DFT results

Q: What does HSE06 hybrid DFT give for a Si vacancy with added 4 H near the interface of pseudomorphic Si0.75Ge0.25 on Si(001) (3.4 Å into the Si from interface 1) (remark: one site in one model; a nearby site is lower; a lower state of another sort isn't counted; not checked against measurements)?
A: The binding energy (positive if bound) relative to 4 separate atoms of interstitial H 6.8 Å into the Si (Fermi level at the VBM of Si0.75Ge0.25) is 7.66 eV and the binding energy (positive if bound) relative to 4 separate atoms of interstitial H 6.8 Å into the Si (Fermi level at mid-gap of Si0.75Ge0.25) is 9.48 eV.